HSE06 on r2SCAN geometries gives an O atom (bonded to 4 In at 2.09 to 2.37 Å) in In2O3 (amorphous) (undefected host, quenched structure no. 7) (remark: such values missed their lab check; a learned potential made the glass) an oxygen-17 quadrupolar coupling C_Q of -1.44 MHz.
r2SCAN on HSE06 geometries gives Ga on Hf's site next to Si on Hf's site in HfZrO4 (Pc) (polar orthorhombic phase, Hf and Zr in alternate (001) planes, charge 0, spin 1/2, about C1 symmetry, nucleus: Zr with 7 O at 2.01 to 2.39 Å, 2.39 Å from the atom with the most spin) (remark: a lower, rearranged state exists; the isotropic part lacks core polarization; in a test radical the isotropic part was over 25% off the all-electron value) a Zr-91 spin-dipolar hyperfine constant A_dip (A∥ = A_iso + 2A_dip) of -0.35 MHz.
r2SCAN+rVV10 gives the band of the O-H stretch of weakly hydrogen-bonded OH bonded to Si (the higher in wavenumber of 2 such; 2 modes per cell) at the reacting site after the step Sn-O-H* + HfCl4 → Sn-O-HfCl3* + HCl (earlier: SnCl4 binds at O-H and loses Cl as HCl, then H2O replaces the grafted group's Cl with OH, releasing HCl (three times)) on α-cristobalite SiO2(101) with 4.9 single silanols per nm² (1.6 nm² cell) (remark: such values missed their lab check in r2SCAN+rVV10; the product may have lower forms) a harmonic freq. (intensity-weighted avg.) of 3762 1/cm and a harmonic frequency of the deuterated isotopologue (D replacing H) of 2740 1/cm.
r2SCAN+rVV10 gives CO2 on clean Al(111) (coverage 0.91 per nm², reacted: split into O (on Al) and CO (on Al), 1 C-O bond opened) (remark: this method missed its lab check; other products may be lower) a ΔE_ads, reactive, from the gas phase (exothermic < 0) of -1.89 eV.
r2SCAN-D4/SMD//B3LYP-D4 gives the reaction of the SiGe model cluster GeH3-SiH3 with HF2⁻ and NH4⁺ in water that breaks the Ge–Si bond (3 additional explicit water molecules, 1 M preassociated etchant, direct pathway without adduct formation) (remark: this method missed its lab check) a complexation free energy at 25 °C (reactant complex minus separated reactants) of 31.7 kJ/mol, a relative free energy of the TS (Ge-F formation, Ge-Si cleavage and H transfer, separated reactants = 0, 25 °C) of 158.0 kJ/mol and a free energy of the product complex with respect to the isolated reactants at 25 °C of 22.3 kJ/mol.
HSE06 ΔSCF on r2SCAN+rVV10 geometries predicts that a C atom (bonded to N and 3 C) of intact adsorbed Ta(NtBu)(NEt2)3 on clean (100) surface of silicon with p(2×2) ordering of buckled dimers (surface coverage 0.42 nm⁻²) (remark: its lab check passed, but had no case like this; at best metastable, as a reacted form is lower) has a C 1s core-level binding energy (CLBE, from the surface's pre-adsorption vacuum level, aligned to one measured peak) of 291.34 eV.
HSE06 predicts that a complex of an O dopant on a N site and a N-on-B antisite in h-BN (defect charge -1, Cs point symmetry, lattice constants taken from experiment) has a mean O–B distance (defect O to 2 B neighbours) of 1.372 angstrom and an interatomic distance d_N–N from the defect N, averaged over 2 adjacent N atoms of 1.454 angstrom.
r2SCAN molecular dynamics gives the P recoil in GaP (gallium phosphide) (F-43m, #216) (PKA bonded to 4 Ga, 144-atom supercell, T = 0 K, recoil about 3° off [100] and 52° from the direction to a bonded neighbor, impact parameter 1.8 Å with the Ga atom 4.2 Å ahead, single trajectory at a PKA energy of 13.1 eV) a kinetic energy of the primary knock-on atom at 40.29 fs of 2.83 eV, a kinetic energy of the primary knock-on atom at 57.7 fs of 0.63 eV, a kinetic energy of the primary knock-on atom at 89.01 fs of 0.37 eV, a kinetic energy of the primary knock-on atom at 130.75 fs of 0.18 eV, a kinetic energy of the primary knock-on atom at 193.36 fs of 0.06 eV and a kinetic energy of the primary knock-on atom at 292.49 fs of 0.01 eV.
rev-vdW-DF2 predicts that an ordered monolayer of the phosphonic acid C11H26NO3P (R-PO(OH)2 → RPO3H* + ½ H2, R = 11-aminoundecyl) on pristine (111) facet of Ag (grafting density 3.97 molecules/nm², 2 per simulation cell) (remark: this kind of calculation missed its lab check; such changes were mostly too negative) has a work function shift ΔΦ on coating of -1.09 eV.
rev-vdW-DF2 predicts that the band of the Al-O stretch of OH bonded to Al (mixed with the antisymmetric Al-O stretch of OH bonded to three Al; the 3rd highest in wavenumber of 3 such; one mode per cell) on amorphous Al2O3 with 7.2 OH per nm² (1.1 nm² cell) (remark: not checked against measurements; one small patch, and a learned potential made the glass; less sure, as it couples to atoms that were held) has an absolute IR intensity A per cell (E-field perpendicular to the surface) of 61 km/mol.
r2SCAN gives an O atom (bonded to 1 In and 2 Ga; 3.50 Å from the defect) at interstitial H (charge +1; as a hydroxyl; nearest metals Ga at 2.4 Å, Ga at 2.7 Å, In at 2.8 Å, In at 2.8 Å and In at 2.8 Å) in amorphous In-Ga oxide (In:Ga = 1:1) (remark: not checked against measurements; a learned potential made the glass; without the cell's charged background, about 0.2 eV higher per unit of positive charge; with the core hole its sign may differ) a ΔE_B(O 1s, initial state) with respect to the pristine-film O average of 0.27 eV and an initial-state ΔBE(O 1s) vs. the same atom without the defect of 0.07 eV.
PBEsol predicts that the band of the Si-O stretch of O bonded to Ga and Si (mixed with the Ga-O stretch of O bonded to Ga and Si; one mode per cell) at the reacting site after the step O-H* + SiMe3(NMe2) → O-SiMe3* + HNMe2 on GaAs(110), with one OH on each top Ga and one H on each top As (1.4 nm² cell) (remark: the product may have lower forms) has a harm. freq. of 923 1/cm.
r2SCAN gives an O atom (neighbours Ga at 1.82 Å (which has 4 O), In at 2.11 Å (5 O), In at 2.18 Å (5 O); 3.09 Å from the defect) at an O vacancy (charge 0; the missing O was bonded to 2 In and 1 Ga; nearest metals Zn at 1.5 Å, Ga at 1.8 Å, In at 2.2 Å, In at 2.4 Å and In at 3.7 Å) in amorphous In-Ga-Zn-O (In:Ga:Zn = 1:2:1) (remark: not checked against measurements; a learned potential made the glass; with the core hole its sign may differ) a ΔE_B(O 1s, initial state) with respect to the pristine-film O average of 0.11 eV and an initial-state ΔBE(O 1s) vs. the same atom without the defect of 0.40 eV.
ωB97M-V/SMD//B3LYP-D4 predicts that the aqueous cleavage of the Si-Si bond of Si(OH)3-Si(GeH3)3 (a cluster model of SiGe) by F⁻ (3 further explicit waters, etchant at 1 mol/L, associative path) (remark: this method missed its lab check) has a gas-phase electronic energy component of the Gibbs free energy of activation at 25 °C of -140.3 kJ/mol, a solvation part of ΔG_act (continuum model, T = 25 °C) of 94.5 kJ/mol, a ZPE contribution to ΔG‡ at 25 °C of 19.3 kJ/mol, a thermal enthalpy correction to ΔG‡ (excluding ZPE) at 25 °C of -7.1 kJ/mol and a contribution of the entropy of activation to ΔG‡ at 25 °C (−TΔS‡) of 74.0 kJ/mol.
rev-vdW-DF2 gives the reaction Mo(C6H6)(CO)3* + O* → Mo(cyclo[CCHCHCHCHCH])(CO)3* + OH* on Mo(110) precovered with 9.1 O per nm² (in-plane cell area 1.75 nm²) (remark: this method missed its lab check on clean surfaces' barriers; the barrier may be far too high, as the path may not begin at the reactant's lowest pose) a reaction barrier referenced to the separately adsorbed reactants of 2.88 eV.
PBEsol predicts that the band of the bend of CH bonded to two C and Pt (mixed with the bend of CH bonded to two C and Ir; the 4th highest in wavenumber of 4 such; one mode per cell) at the reacting site after the step Pt(MeCp)Me3 → Pt(MeCp)Me2* + Me* on pristine Ir(111) slab (in-plane cell area of 1.0 nm²) (remark: not checked against measurements; other bonds also changed, which the equation doesn't show; the product may have lower forms) has an absolute IR intensity A per cell (E-field perpendicular to the surface) of 1.0 km/mol.
r2SCAN ΔSCF gives a complex of a Mg dopant on a Ga site and a F dopant on a N site in GaN (gallium nitride) (charge -1, atom: F with 2 Ga at 1.90 to 2.20 Å and 1 Mg at 1.91 Å, part of the defect) (remark: such values missed their lab check, which had only other elements) a F 1s core-level binding energy shift relative to substitutional F on the N site in charge state +2 of -2.26 eV, an initial-state term of ΔE_B(F 1s) (reference: F on the N site, defect charge +2) of -2.72 eV and a final-state contribution to the F 1s core-level shift relative to F on the N site in charge state +2 of 0.46 eV.
TASK predicts that interstitial Ga near the interface of amorphous SiO2 on amorphous InGaZnO4 (model 2) (0.5 Å into the amorphous InGaZnO4 from interface 2, bonded to 5 O at charge +3, bonded to 1 In + 3 O at charge +1) (remark: one site in one model; shallow levels aren't counted; includes a wider rearrangement of the stack; the defect moves or rebonds away from this site; its depth differs with its charge) has an equilibrium trap charge state with E_F at E_v of a-InGaZnO4 of 3 e and a charge state of lowest formation energy at the conduction band minimum of amorphous InGaZnO4 of 1 e.
DD-PBE0 on HSE06 geometries predicts that a Co dopant on a Ti site in rutile TiO2 (charge 0, spin 1/2, about C1 symmetry, nucleus: Co with 6 O at 1.85 to 1.91 Å, part of the defect and with the most spin) (remark: not checked against measurements; a lower, rearranged state exists) has a ⁵⁹Co nuclear quadrupole coupling constant of -123 MHz.
r2SCAN gives an O atom (bonded to 4 In; 2.94 Å from the defect) at an O vacancy (charge 0; the missing O was bonded to 4 In; nearest metals In at 1.7 Å, In at 2.0 Å, In at 2.5 Å, In at 2.9 Å and Zn at 3.7 Å) in amorphous In-Ga-Zn-O (In:Ga:Zn = 10:1:1) (remark: not checked against measurements; a learned potential made the glass; with the core hole its sign may differ) a ΔE_B(O 1s, initial state) with respect to the pristine-film O average of 0.15 eV and an initial-state ΔBE(O 1s) vs. the same atom without the defect of 0.10 eV.
r2SCAN gives a complex of a native O interstitial and an Al dopant on a Ga site in beta-Ga2O3 (charge 0, at a 6-fold site of Ga and a 3-fold site of O, C1 symmetry, local vibrational mode: the only one, mainly a stretch of O-O) (remark: its lab check passed, but had no case like this) a harmonic ¹⁶O → ¹⁸O isotope shift for the defect O atom of -27.1 1/cm and an isotopic shift in harmonic frequency on substituting ¹⁸O for ¹⁶O at a site 1.45 Å from the defect's O of -28.4 1/cm.
ωB97M-V/SMD//B3LYP-D4 predicts that F⁻-induced Ge–O bond scission of Ge(OH)3-OH in water (associative attack at 1 molar etchant, with 3 more water molecules included explicitly) (remark: this method missed its lab check; the change with temperature is unreliable) has a log₁₀(k_TST/s⁻¹) per bond (80 °C, [etchant] = 1 M) of 0.6.
HSE06 on r2SCAN geometries predicts that a Ga atom (bonded to 4 O; 3.06 Å from the defect) at interstitial H (charge -1; as a hydroxyl; nearest metals In at 2.6 Å, In at 2.6 Å, In at 2.7 Å, Ga at 3.1 Å and In at 3.1 Å) in amorphous In-Ga-Zn oxide (In:Ga:Zn = 4:1:1) (remark: such values missed their lab check; a learned potential made the glass; metals trap two of the electrons, and in HSE06 such forms are almost never as stable as charge +1; includes a lasting rearrangement of the glass) has a nuclear quadrupole coupling constant C_Q of ⁷¹Ga of 12.1 MHz.
transition-state theory on r2SCAN+rVV10 predicts that the reaction Al-O + NH3 → Al-NH2 + H-O of one molecule with one Al-O bond in amorphous phase of Al2SiO5 (one bond selected for low E_TS, r = 1.7 Å, CN(attacked Al) = 4 O, CN(leaving O) = 2 Al, θ(Al–O–Al) = 126°) (remark: not checked against measurements; a learned potential made the glass; other bonds change too; the search is unsure in glasses with a metal; the attacked bond doesn't fully break; no tunnelling or back reaction) has a base-10 logarithm of the per-bond reaction rate in s⁻¹ under equilibrium with the gas phase (p = 1 bar, T = 400 °C) of 5.8 and a base-10 logarithm of the per-bond reaction rate in s⁻¹ under equilibrium with the gas phase (p = 1 bar, T = 900 °C) of 5.4.
LAK on r2SCAN geometries predicts that an O atom (bonded to 1 In, 1 Ga and 2 Zn; 3.74 Å from the defect) at an O vacancy with one H 2.7 Å away (charge -1; as H on metal; the missing O was bonded to 1 Ga and 2 Zn; the metals nearest to the vacant site are Ga at 1.4 Å, Zn at 1.8 Å, Ga at 2.9 Å, Zn at 3.4 Å and Ga at 3.7 Å) in a-InGaZnO4 (low density, 5.53 g/cc) (remark: such values missed their lab check; a learned potential made the glass; metals trap two of the electrons, and in HSE06 such forms are almost never as stable as charge +1) has an oxygen-17 quadrupolar coupling C_Q of 2.41 MHz.
r2SCAN+rVV10 predicts that one O atom on free-standing monolayer h-BN with a four-atom hole (one N and its three neighbours) whose 6 rim atoms are replaced by O (activated complex for permeation) (remark: the top is that of leaving the landing site, not of the opening itself; changing places with one of the sheet's atoms may be far easier) has a deformation energy E_def of the sheet of 0.00 eV and a total magnetization of 2 Bohr magnetons.
r2SCAN ΔSCF on r2SCAN+rVV10 geometries predicts that an Al atom (bonded to 3 C, and to F of the surface) of intact adsorbed AlMe3 on AlN(0001), with three F for every four top Al atoms (coverage 1.00 per nm²) (remark: not checked against measurements; the slab has an unscreened polarization field; a bond of the surface opens) has an aluminum 2p3/2 core-electron binding energy shift (ΔCEBE) from Al bonded to 3 C in an isolated Al(CH₃)₃ molecule of 1.46 eV, a ΔE_IS(Al 2p3/2) relative to Al bonded to 3 C in gaseous AlMe3 of 2.70 eV and a final-state relaxation contribution to the Al 2p3/2 XPS shift relative to Al bonded to 3 C in the gas-phase AlMe3 molecule of -1.24 eV.
PBEsol on r2SCAN geometries gives Ir on Pt's site in PtAl2 (Fm-3m) (remark: not checked against measurements) an Ir impurity formation energy, referenced to bulk Ir and bulk Pt of 0.64 eV.
ωB97M(2) with measured sublimation enthalpies gives the reaction CoCp2(g) + 20 H2O(g) → Co(s) + 10 CO2(g) + 25 H2(g) (remark: the same calculation in ωB97M-V missed its lab check) a reaction enthalpy ΔH at T = 298 K of 7.30 eV.
HSE06 on r2SCAN+rVV10 geometries predicts that Mg,Nb-codoped polar orthorhombic Hf0.5Zr0.5O2 (Pca2₁) with 6.25% Mg and 12.5% Nb on the cation sites (zero external stress, single Hf13Zr13Nb4Mg2O64 SQS cell, concerted ferroelectric switching via tetragonal geometry) (remark: not checked against measurements; the tetragonal structure is distorted) has a barrier height for polarization switching of 42.2 meV per formula unit.
HSE06 on r2SCAN geometries predicts that an O atom (bonded to 2 In and 2 Ga; 3.99 Å from the defect) at interstitial H (charge -1; as a hydroxyl; nearest metals In at 2.4 Å, Ga at 2.6 Å, In at 2.6 Å, In at 2.7 Å and In at 2.8 Å) in a-InGaO (In:Ga = 3:1) (remark: such values missed their lab check; a learned potential made the glass; it may ionize in a larger cell; metals trap two of the electrons, and in HSE06 such forms are almost never as stable as charge +1) has an oxygen-17 quadrupolar coupling C_Q of -2.88 MHz.
ωB97M-V//ωB97X-D3(BJ) predicts that the gas-phase reaction SiH3F + H2 → SiH4 + HF (remark: this method missed its lab check on activation energies) has an enthalpy of the singlet transition state relative to the separated reactants at 298 K of 240.0 kJ/mol.